Calculated properties

According to DFT-LDA, Ir4C (space group Pm-3m) has a ΔH_f of 0.69 eV atom⁻¹.
According to GGA-PBEsol, the (100) face of In2SeS (space group #31) (d_slab = 4.0 Å) has an E_surf of 0.17 J m-2.
According to GGA-PBE, an Au_{Ni} center in nickel monoaluminide (space group #166) (+1.6% biaxial strain in the (0001) plane (cubic {111}), 1 in 16 substituted) has a substitution energy E_sub of 0.34 eV.
At the GGA-PBE level, a neutral Ga_{N} center in gallium nitride (biaxially strained by +0.75% in the (0001) plane, cell of 36 atoms) (remark: doubtful) shows a largest single-site spin moment (m_max) of 0.206 μB.
According to GW (G0W0 from PBE), akimotoite (MgSiO3) (space group R-3) has a calculated band gap of 8.47 eV. Experimentally, MgSiO3 (enstatite, Pbca) has a band gap of 8.8 eV (300 K, normal-incidence specular reflectance).
According to GGA-PBE, YLuTa2O8 (yttrium lutetium tantalum oxide) (space group #3) has a mean nearest-neighbour (NN) distance of yttrium for a coordination number of 8 of 2.403 Å and a mean nearest-neighbour (NN) distance of lutetium for a coordination number of 8 of 2.388 Å.
At the r²SCAN level, the (10-10) face of InAlAs2 (indium aluminum arsenide) (space group #164) (d_slab = 10.0 Å) shows an E_surf of 0.64 J m-2.
According to GGA-PBEsol, intermetallic Pt6Li3Pd (space group #6) has a cell volume per atom of 14.1 A^3/atom.
At the r²SCAN level, the (110) face of zincblende magnesium selenide (d_slab = 4.2 Å) shows an average nearest-neighbor distance of 2.487 Å, an extent of the slab's atomic coordinates along the surface normal of 2.398 Å and a shortest nearest-neighbor distance of 2.487 Å.
According to GGA-PBEsol, the (110) face of RuNiSi2 (ruthenium nickel silicide) (space group #123) (d_slab = 8.2 Å) has an E_surf of 1.31 J m-2.
At the PET-OMat-S+D3(BJ) (machine-learned potential) level, a 2D slab of Sb2SeTe2 (space group #166) (layer count 1) shows a cleavage energy of 0.39 J m-2.
At the GGA-PBE level, the (100) face of zirconium dioxide (space group #137) (d_slab = 3.6 Å) shows a CBM depth below vacuum of 2.65 eV. In the lab, ZrO2 (phase not stated) shows an electron affinity of 2.5 eV.
At the r²SCAN level, the (110) face of intermetallic TiNbRu2 (space group #123) (d_slab = 4.4 Å) (remark: doubtful: it includes the strain energy of another functional's geometry) shows an E_surf of 2.30 J m-2.
According to optB88-vdW, MnP-type platinum silicide has a density of states within about 0.2 eV of the Fermi energy of 0.245 states/eV per atom.
At the HSE06@PBE level, the (010) face of Al2GaAs3 (aluminum gallium arsenide) (space group #44) (d_slab = 12.2 Å) shows a calculated band gap of 1.68 eV.
According to GGA-PBE, a neutral Ga_{i} center in InGaAl2O6 (indium gallium aluminum oxide) (space group #146) (cell size N_atoms = 40) has a calculated largest energy gap near the Fermi level of 2.171 eV and a calculated energy gap between occupied and unoccupied states of 0.000 eV.
At the GGA-PBE level, Cs2SnBr2I4 (space group #44) shows a cell volume per atom of 46.0 A^3/atom.
According to MACE-MPA-0 (machine-learned potential), SnSiO4 (space group #5) has a cell volume per atom of 18.6 A^3/atom.
According to PET-OMat-S (machine-learned potential), InGa4Al3SbAs7 (space group #6) has a bulk modulus K of 57 GPa.
At the revPBE+D3 level, In4Se3S (space group #12) shows a harmonic average of the effective mass of holes over crystal directions of 0.213 m0.
According to GGA-PBEsol, the (110) face of PtNiGeSi (space group #99) (d_slab = 9.4 Å) has an E_surf of 0.85 J m-2.
According to PET-OMat-S (machine-learned potential), a N_{C} center in Nb2CAl (space group #166) (on 1 of 7 sublattice sites) has a substitution energy E_sub of -0.73 eV.
At the GGA-PBEsol level, the (110) surface of TiRuO4 (space group I41md) (6.9 Å film) shows a calculated band gap of 0.00 eV.
At the r²SCAN+D3(BJ) level, a 2D slab of BiSb5Se2Te7 (space group #8) (thickness of 2 layers) shows a m_e* of 0.12 m0.